Calculated properties

* Fm-3m Rh(110) on Pnma CaTiO3(100): r²SCAN+rVV10 with HSE06 band edges (remark: this method failed a lab check: a barrier's change between two metals on one substrate) n-type Schottky barrier height 0.483 eV, p-type Schottky barrier height 3.44 eV
* cubic cadmium selenide (111)A grown on hexagonal tungsten diselenide (0001): r²SCAN+rVV10 with HSE06 band edges VBO (CdSe relative to WSe2) -0.181 eV, CBO (CdSe relative to WSe2) -0.206 eV
* rhombohedral gallium oxide (01-12) covered by anti-ThCr2Si2-type Gd2BiO2 (101): r²SCAN+rVV10 with HSE06 band edges (remark: this method failed a lab check: a barrier's change between two metals on one substrate; 4f levels left out) n-type Schottky barrier height 1.01 eV, p-type Schottky barrier height 3.62 eV
* trigonal Ge2As2Te5 (0001) on a cubic indium phosphide (111)A substrate, fit 2: r²SCAN+rVV10 ideal work of separation (W_sep) 0.450 J m⁻², minimum distance across the interface d_min 3.12 Å, interface dipole -0.0779 eV
* Ba2TaO4 in I4/mmm: DFT-r2SCAN (remark: the crystal is unstable) energy released on reaction with solid Cu 0.08 eV per Cu atom
* GdCuAs2 in P4/nmm, (103) surface: DFT-r2SCAN surface energy σ 1.0 J m⁻²
* cuprite cuprous oxide (110) covered by tetragonal Ti5Te4 (100): r²SCAN+rVV10 with HSE06 band edges (remark: this method failed a lab check: a barrier's change between two metals on one substrate) n-type Schottky barrier height 0.525 eV, p-type Schottky barrier height 1.43 eV
* orthorhombic nickel ferrite (100) [spinel (110)] on a tetragonal barium titanate (110) substrate: r²SCAN+rVV10 ideal work of separation (W_sep) 2.66 J m⁻², minimum distance across the interface d_min 1.88 Å, interface dipole 0.933 eV
* rhombohedral molybdenum disulfide (0001) covered by monoclinic niobium diarsenide (20-1), fit 2: r²SCAN+rVV10 with HSE06 band edges (remark: this method failed a lab check: a barrier's change between two metals on one substrate) n-type Schottky barrier height 0.774 eV, p-type Schottky barrier height 0.637 eV
* P63/mmc C(0001) on R-3m HgIn(11-20): r²SCAN+rVV10 ideal work of separation (W_sep) 0.338 J m⁻², minimum distance across the interface d_min 3.40 Å, contact potential difference 0.256 eV
* bcc potassium (111) on a rhombohedral RbLaO2 (0001) substrate, fit 2: r²SCAN+rVV10 (remark: this method failed a lab check: work of separation) ideal work of separation (W_sep) 0.575 J m⁻²
* cobalt (0001)/sodium tantalate (120): r²SCAN+rVV10 (remark: this method failed a lab check: a work of adhesion's change between two substrates) separation work 1.03 J m⁻², work of adhesion (limited to the metal's work of cohesion) 1.03 J m⁻², contact angle 127 deg
* I4/mmm BaO2(110) on P42/mnm TiO2(110): r²SCAN+rVV10 ideal work of separation (W_sep) 0.508 J m⁻², minimum distance across the interface d_min 2.75 Å, interface dipole -1.79 eV
* Al0.875Ga0.125As0.6875P0.3125–AlAs1−xPx (x = 0.875) heterointerface, (001) orientation, at the in-plane lattice constant of GaAs: HSE06+SOC CBO (AlAs0.125P0.875 relative to Al0.875Ga0.125As0.6875P0.3125) -0.313 eV, VBO (Al0.875Ga0.125As0.6875P0.3125 relative to AlAs0.125P0.875) 0.256 eV, calculated energy gap of Al0.875Ga0.125As0.6875P0.3125 1.92 eV, calculated energy gap of AlAs0.125P0.875 1.86 eV
* sodium niobate–sodium antimonate heterointerface, (001) orientation, at the in-plane lattice constant of NaNbO3: a dielectric-dependent hybrid+SOC (remark: this method failed a lab check: barrier for electrons) CBO (NaSbO3 relative to NaNbO3) -0.667 eV
* monolayer tin disulfide stacked on monolayer GeBi2Te4: r²SCAN+rVV10 with HSE06 band edges CBO (SnS2 relative to GeBi2Te4) -0.0383 eV
* Im-3m Na(100) on P4/mmm TiAlN2(110) [rock salt (100)], fit 4: r²SCAN+rVV10 ideal work of separation (W_sep) 0.395 J m⁻², minimum distance across the interface d_min 2.53 Å, contact potential difference 0.177 eV
* V3Sn/amorphous zirconia gate stack: DFT-r2SCAN (remark: a learned potential made the glass) vacuum WF of the gate electrode with the dielectric removed 4.05 eV, unrelaxed W_ad 1.57 J m⁻²
* single-layer gallium(II) sulfide on a nickel monoaluminide (110) electrode: r²SCAN+rVV10 work per unit area to rigidly separate the interface 0.269 J m⁻², interlayer spacing at the contact 3.64 Å, work function Φ of the contact 4.86 eV, VL shift on addition of the two-dimensional layer -0.213 eV
* trigonal zirconium disulfide (0001) covered by ε-Cu15Si4 (110): r²SCAN+rVV10 with HSE06 band edges (remark: this method failed a lab check: a barrier's change between two metals on one substrate) n-type Schottky barrier height 0.231 eV, p-type Schottky barrier height 1.44 eV
* orthorhombic V2MoO8 (010) grown on hexagonal zinc sulfide (10-10) [4H polytype]: r²SCAN+rVV10 with HSE06 band edges VBO (V2MoO8 relative to ZnS) -1.14 eV, CBO (V2MoO8 relative to ZnS) -2.63 eV
* Ti3SiC2 MAX phase: DFT-r2SCAN heat of formation -0.9 eV atom⁻¹
* monoclinic PbTi3O7 (100) on a tetragonal Ga2AsP (100) [zincblende (110)] substrate: r²SCAN+rVV10 ideal work of separation (W_sep) 1.02 J m⁻², minimum distance across the interface d_min 1.84 Å, interface dipole -0.964 eV
* monolayer cadmium iodide stacked on monolayer HfSSe: r²SCAN+rVV10 with HSE06 band edges CBO (CdI2 relative to HfSSe) 1.22 eV
* Fm-3m Co(111) on Pmc21 InGaN2(010) [wurtzite (10-10)]: r²SCAN+rVV10 with HSE06 band edges (remark: this method failed a lab check: a barrier's change between two metals on one substrate) n-type Schottky barrier height -0.00163 eV, p-type Schottky barrier height 1.60 eV
* Sc2FeSi2 in C2/m: DFT-r2SCAN bulk modulus B_0 110 GPa
* amorphous AlBN2/gallium nitride insulator-semiconductor interface: r²SCAN with hybrid band edges (remark: a learned potential made the glass) VBO (GaN relative to AlBN2) -0.473 eV
* orthorhombic platinum digermanide (010) on a tetragonal CoPt (001) substrate: r²SCAN+rVV10 ideal work of separation (W_sep) 3.02 J m⁻², minimum distance across the interface d_min 2.33 Å, contact potential difference 0.106 eV
* Fd-3m La2Zr2O7(110) on F-43m CdSe(110): r²SCAN+rVV10 with HSE06 band edges VBO (La2Zr2O7 relative to CdSe) -1.45 eV, CBO (La2Zr2O7 relative to CdSe) 2.71 eV
* Cmcm Hf3AlN(001) on Fm-3m Au(111): r²SCAN+rVV10 ideal work of separation (W_sep) 3.35 J m⁻², minimum distance across the interface d_min 2.48 Å, contact potential difference -1.29 eV
* amorphous Nd0.6Si0.4O1.7 on 4H-SiC: dielectric-dependent PBE0 (remark: a learned potential made the glass; 4f levels left out) calculated electronic band gap of the insulating layer 6.52 eV
* Hf3SnO8(10-1) in P2: DFT-r2SCAN surface energy σ 2.2 J m⁻²